Task: estimate the r2SCAN shifted to the HSE06 gap result for SnInNaF6 (P4_2nm).
Answer: direct absorption onset at α = 1 μm⁻¹ 4.88 eV, computed onset energy in excess of the band gap Eg 0.05 eV, direct absorption onset at α = 10 μm⁻¹ 4.89 eV, direct absorption coefficient at 589 nm 0.00 per μm and photovoltaic efficiency limit of a 0.5 μm film from direct optical transitions 0.0 %

Q: What does r2SCAN shifted to the HSE06 gap give for TmYO4H2 (Pm) (remark: 4f levels left out)?
A: The direct absorption onset at α = 1 μm⁻¹ is 6.28 eV, the computed onset energy in excess of the band gap Eg is 0.52 eV, the direct absorption onset at α = 10 μm⁻¹ is 6.67 eV, the direct absorption coefficient at 589 nm is 0.00 per μm and the photovoltaic efficiency limit of a 0.5 μm film from direct optical transitions is 0.0 %.